First-principles data

Task: estimate the DFT (r2SCAN) result for monoclinic Ca3Sc2Hf5N10 (C2/m, #12).
Answer: calculated band gap 0.00 eV

Q: What does DFT (r2SCAN) give for hexagonal Ba2Si (P-62m, #189)?
A: The magnetic moment is 0.00 Bohr magnetons per atom.

Q: What does DFT (r2SCAN) give for the (01-12) surface plane of rhombohedral ordered Hf0.5Zr0.5AlCN (R-3m, #166)?
A: The E_vac − E_VBM is 4.69 eV.

Q: What does r2SCAN+rVV10 give for monoclinic CsLaTe2 (C2/m, #12)?
A: The ΔHf is -1.71 eV per atom.

Q: What does DFT (r2SCAN) give for the (100) surface of Ba12Sr4Ca7Mo8O45(BO3) (P1)?
A: The surface energy σ is 1.02 J/m^2.

Task: estimate the DFT (r2SCAN) result for the (10-13) surface plane of hexagonal MgBeC (P6_3/mmc, #194).
Answer: surface energy σ 1.71 J/m^2

Q: What does DFT (r2SCAN) give for the (0001) surface plane of rhombohedral Ta6Au7C4 (R-3m, #166) (remark: on (0001), next to Au)?
A: The kinetic barrier to dissociative adsorption of H2O gas with the r2SCAN meta-GGA is 1.32 eV, the ΔE‡_diss(H2O*, r²SCAN) is 1.67 eV, the ETS(H2O dissociation, r²SCAN) is 1.32 eV and the r2SCAN energy of H2O fragments coadsorbed on neighboring sites is 1.01 eV.

Task: estimate the DFT (r2SCAN) result for Mg4TiO5 (I4/mmm).
Answer: bulk modulus 171 GPa

Q: What does DFT (r2SCAN) give for CuPt2Te2 (R-3m)?
A: The ΔHf is -0.20 eV per atom.

Q: What does DFT (r2SCAN) give for orthorhombic Ir2Ga3 (Immm, #71) (non-spin-polarized)?
A: The ΔHf is -0.39 eV per atom.

Task: estimate the r2SCAN0 result for tetragonal CsCaIBr2 (I4/mcm, #140).
Answer: calculated band gap 6.56 eV

Q: What does hybrid DFT (HSE06) give for alpha-Ga2O3 (R-3c)?
A: The HSE06 Fermi surface complexity factor for electrons is 1, the me* (HSE06, lightest direction) is 0.26 m₀, the largest principal electron effective mass (HSE06) is 0.27 m₀, the assured HSE06 conduction-band complexity factor is 1, the assured HSE06 electron DOS effective mass is 0.26 m₀ and the smallest vertical energy difference, up to 5 eV, between the electron band and the next band near the conduction band edge in HSE06 is 4.02 eV.